Simulation summary

Sn₃Ge₃S₄Te₂ (#8); GGA-PBEsol; VRH shear modulus G 21.08 GPa; isotropic Young's modulus in the Voigt–Reuss–Hill (VRH) scheme 53.14 GPa; frequency of the highest optical mode at Γ in the computed cell 234.7 cm-1; Poisson's ratio (Voigt–Reuss–Hill average) 0.260; polycrystalline longitudinal elastic wave velocity vl 3.437 km s⁻¹; transverse wave speed cT in a polycrystalline solid 1.957 km s⁻¹
MgYCu₄ (#216), lattice parameters set to MgYCo₄ values; PET-OMat-S (machine-learned potential) (remark: without LO-TO splitting); top zone-centre optical mode 308 cm-1
Rh₃Sb (#139); WC; average DOS within approximately ±0.2 eV of the Fermi level 1.430 states/eV per atom; Fermi velocity averaged over the Fermi surface 2.299 10⁵ m/s
ordered Ge₀.₅Si₁.₅C₃ (#8), at p = 10 GPa; r²SCAN; unit cell dimension a 16.54 Å; b 2.779 Å; unit cell dimension c 4.195 Å; density ρ 4.064 g/cc; average nearest-neighbor distance ⟨dNN⟩ 1.695 Å
K₂HfRuO₆ (#225); SevenNet-0 (machine-learned potential) (remark: without LO-TO splitting); top zone-centre optical mode 807 cm-1
RbLiSnCl₆ (#149), at p = 2 GPa; r2SCAN+D3(BJ); lowest zone-centre optic mode frequency (negative when imaginary) 40.46 cm-1; mean high-frequency relative permittivity 2.771; n∞ (orientational average) 1.665; birefringence Δn (ne − no) -0.061
ordered Sn₀.₁₂₅Si₀.₈₇₅ (#121); GFN1-xTB (tight binding); cell volume per atom 22.9 Å^3/atom
AuBiS₂ (#166), -0.75% (0001) biaxial strain; HSE; calculated smallest direct gap 2.358 eV; strain energy 0.548 meV/atom; ⟨σ∥⟩ (tension positive) -0.410 GPa
Ta₃MoZn₂C₂ (#156); r²SCAN; ρ(300 K) 43.4 μΩ-cm
Hf2IrCo3 (R-3m); HISS (remark: doubtful: the cells may be in different spin or electronic states, so their differences needn't come from the stated change); lowest zone-centre optic mode frequency (negative when imaginary) 96.25 cm-1
CsPbCO₃F (#187), (0001) plane strained biaxially by +1.5%, remaining dimensions unchanged; GGA-PBEsol; strain energy 2.164 meV/atom; ⟨σ∥⟩ (tension positive) 1.613 GPa
Zn2PbSiSbP3 (P1); GGA-PBEsol; formation energy from the elements -0.05 eV atom⁻¹